Q: What does r2SCAN+rVV10 give for Mg4Al (space group Immm)?
A: The volume is 21.0 Å³/atom.

Task: estimate the an estimate of Ce³⁺'s light (r2SCAN+U ΔSCF and a learned potential's force constants, scaled to measurement) result for Gd3BiO4Br4 (space group Amm2, orthorhombic).
Answer: estimated energy of Ce³⁺'s 5d-4f emission 3.12 eV

Task: estimate the r²SCAN result for La3IrPt (space group R3).
Answer: bulk modulus 63 GPa

Q: What does r2SCAN0 give for Mg31ZnO32 (space group Pm-3m, cubic)?
A: The net magnetic moment is 0.00 μB/atom.

Q: What does r²SCAN give for the (100) surface of Ag16CdZn7Si8Se32 (space group I-4)?
A: The surface energy is 0.99 J/m2.

Task: estimate the HSEsol result for K7TlCa8Bi8Cl48 (space group P-3, trigonal).
Answer: formation energy -1.80 eV/atom

Task: estimate the r²SCAN result for Mg2MnWO6 (011) (space group P-1, triclinic) (on: cation) (remark: with the H2O split).
Answer: adsorption energy of H2O on a metal or metalloid ion -1.77 eV and adsorption energy of CO on a metal or metalloid ion less that of H2O 1.21 eV

Task: estimate the derived from HSE06, and from the study of doping limits (r2SCAN, against HSE06's band edges) result for LiAgGa2S4 (space group Pc, monoclinic).
Answer: span between the two doping limits 1.81 eV

Q: What does RPA, on RPBE's structures give for CsCl-type ScIr (110)?
A: The adsorption energy of H in the RPA is -1.00 eV.

Q: What does r²SCAN give for MgZr2Cu (space group P4mm)?
A: The density is 5.64 g/cm³, the energy above competing phases is 31 meV/atom, the cohesive energy is 4.31 eV/atom and the states at Fermi level is 0.48 per eV per atom.

Task: estimate the r2SCAN+U result for Sr15Ni16ZrO48 (space group P1, triclinic).
Answer: formation energy -1.88 eV/atom

Task: estimate the r²SCAN result for GdSi2 (10-11) (space group P6/mmm, hexagonal) (remark: on (10−11), next to Gd and Si).
Answer: barrier to splitting adsorbed H2 in r2SCAN 1.06 eV, barrier to splitting gaseous H2 in r2SCAN 0.913 eV, energy of H2's fragments side by side in r2SCAN 0.31 eV and transition-state energy for splitting H2 in r2SCAN 0.91 eV

Q: What does DD-r2SCANH with spin-orbit coupling give for zircon-type LuVO4?
A: The excess of the least direct gap over the band gap by DD-r2SCANH is 0.00 eV.

Q: What does r²SCAN give for MoNiP2 (0001) (space group P63/mmc, hexagonal) (remark: on (0001), with the saddle 0.55 eV below the gas)?
A: The barrier to splitting gaseous H2 in r2SCAN is 0 eV.

Task: estimate the HSE06 result for Y8NbPd7Bi8 (space group F-43m, cubic).
Answer: computed band gap 0.00 eV

Task: estimate the r2SCAN+U result for Li4MnW3O12 (space group P1).
Answer: net magnetic moment 0.00 μB/atom

Task: estimate the r²SCAN result for Cu5Ge2Se7 (102) (space group C2, monoclinic).
Answer: surface energy 0.44 J/m2

Q: What does r2SCAN+rVV10 give for Y3InC (210) (space group Pm-3m, cubic)?
A: The work function is 3.08 eV.

Task: estimate the r²SCAN result for Ba3Fe2O6 (space group I4/mmm, tetragonal).
Answer: formation energy -2.43 eV/atom

Q: What does r²SCAN give for SrRuO4 (space group I41/a, tetragonal)?
A: The density is 4.80 g/cm³, the energy above competing phases is -2 meV/atom and the cohesive energy is 5.05 eV/atom.

Task: estimate the GW (G0W0 from r2SCAN) result for Cs2ZnSnTe4 (space group I-42m, tetragonal) (start: r²SCAN).
Answer: computed band gap 2.02 eV

Q: What does DD-RSH-CAM give for MgZn7O8 (space group P3m1, trigonal)?
A: The computed band gap by DD-RSH-CAM is 4.34 eV.

Q: What does r²SCAN give for orthorhombic CaHfO3 (001) (space group Pnma, orthorhombic)?
A: The ionization energy is 6.13 eV.

Q: What does r2SCAN+U give for ZnScMo3O8 (space group Cc, monoclinic) (remark: the magnetic order is undecided)?
A: The largest atomic moment is 1.64 μB, the magnetisation is 0.00 T and the lead of parallel spins over the best other order is -72 meV per magnetic atom.